DFT results

α-cristobalite SiO2(101) with 4.9 single silanols per nm², reaction O-H* + Mn(iPr-amd)2 → O-Mn(iPr-amd)* + HiPr-amd (first ligand exchange; iPr-amd = N,N'-diisopropylacetamidinato), 1.63 nm² cell by transition-state theory on rev-vdW-DF2//r²SCAN+rVV10 (remark: r2SCAN+rVV10 missed its lab check on barriers; a lower path may exist; a second program differs on some of this step's energies; the products lie above the transition state) -> lg(k/s⁻¹), adsorbed state → TS, at 100 °C 11.0, lg(k/s⁻¹), adsorbed state → TS, at 200 °C 11.4, lg(k/s⁻¹), adsorbed state → TS, at 300 °C 11.6, lg(k/s⁻¹), adsorbed state → TS, at 400 °C 11.8
the reaction Ni(CH2CHCH2)(Cp)* + H* → Ni(CH2CHCH2)* + CpH* on Ni-terminated δ-Ni2Si(100) (axes b < a < c) precovered with 7.6 H per nm², 1.05 nm² cell by harmonic transition-state theory on optB88-vdW//rev-vdW-DF2 (remark: the same calculation in rev-vdW-DF2 missed its lab check on clean surfaces' barriers; the layer rearranges into a higher form than its reference, and a lower one may exist; an adsorbate's ring lies on the surface, and has nearly left its metal; the barrier may be too low, as DFT didn't follow the whole path; DFT didn't follow the whole path; may be too fast, as any rise to the separated fragments isn't counted) -> base-10 logarithm of the per-site forward rate constant in s⁻¹ at 200 °C and unit coverages 7.1, base-10 logarithm of the per-site forward rate constant in s⁻¹ at 300 °C and unit coverages 8.1, base-10 logarithm of the per-site forward rate constant in s⁻¹ at 400 °C and unit coverages 8.8